Formula & Space group & Case & Method & Remark & Result & observed \\
\hline
InCuSr & C2/m & - & PET-OMat-S (machine-learned potential) & - & lowest zone-centre optic mode frequency (negative when imaginary) 79.95 1/cm & - \\
MgHg2Te3 & Imm2 & - & HSE06 & without LO-TO splitting & top zone-centre optical mode 245 1/cm & - \\
zincblende cadmium(II) sulfide & F$\bar{4}$3m & -0.75% uniaxial strain along [111] & QSGW & - & calculated electronic band gap 2.62 eV & unstrained CdS (sphalerite, F-43m): band gap 2.42 eV (298 K) \\
Sr2CrNbO6 & C2/m & - & HSE06 & not the ground state & magnetic moment 0.30 μB per atom & - \\
AuYOS & R$\bar{3}$m & - & r2SCAN & - & lowest zone-centre optic mode frequency (negative when imaginary) -68.93 1/cm & - \\
Cs$_{2}$SCl$_{4}$Br$_{2}$ & I4/mmm & - & r2SCAN+D3(BJ)-ATM & - & mean high-frequency relative permittivity 3.564; isotropically averaged refractive index n(λ → ∞) 1.888; optical birefringence (extraordinary minus ordinary) 0.116 & - \\
Ag$_{2}$BaAs$_{2}$ & I4/mmm & - & HSE06 & without LO-TO splitting & top zone-centre optical mode 211 1/cm & - \\
Zn$_{3}$CaO$_{4}$ & R$\bar{3}$m & - & rigid-ion Morse (force field) & - & Hill-averaged shear modulus G$_{H}$ 87.42 GPa; E$_{Hill}$ 222.4 GPa; elastic stiffness c11 263.9 GPa; elastic stiffness c12 113.0 GPa; elastic stiffness c13 100.6 GPa; elastic stiffness c33 310.0 GPa & - \\
Bi$_{2}$BeK$_{2}$Cs$_{2}$ & R$\bar{3}$m & - & r2SCAN & - & crystal density 3.786 g/cm3; average nearest-neighbor distance 3.179 Å; lattice parameter a 6.180 Å; lattice parameter c 30.67 Å; mean radius of the first coordination shell around the bismuth site 2.337 Å & - \\
LaAuAs & P63/mmc & - & HSE06 & - & elastic stiffness c33 113.2 GPa; elastic stiffness c44 47.69 GPa; polycrystalline Poisson's ratio ν (Hill average) 0.279; polycrystalline longitudinal sound velocity 4.001 km/s; polycrystalline shear wave velocity 2.216 km/s; Debye temperature from elastic constants 255.6 K & - \\
ordered CdS$_{0.25}$Se$_{0.5}$Te$_{0.25}$ & R3m & - & PBEsol & - & formation energy from the elements -0.52 eV atom⁻¹ & - \\
ordered BaSe$_{0.75}$Te$_{0.25}$ & I4/mmm & +0.5% uniaxial strain along [110] & PBEsol & - & lowest zone-centre optic mode frequency (negative when imaginary) 46.69 1/cm; mean high-frequency relative permittivity 5.700; isotropically averaged refractive index n(λ → ∞) 2.388 & - \\
In2B3P4As & R3m & - & r2SCAN+D4 & - & electronic DOS in a window of about ±0.2 eV centered on the Fermi energy 0.179 states/eV per atom & - \\
PdK$_{2}$S$_{2}$ & Immm & - & CAM-B3LYP & - & calculated electronic band gap 4.96 eV & - \\
plumbic chloride & C2/c & at 3 GPa & HLE16 & - & calculated minimum direct energy gap 1.725 eV & - \\
Al$_{2}$MoHf$_{3}$ & P$\bar{3}$m1 & - & PBEsol & - & bulk modulus 142 GPa & - \\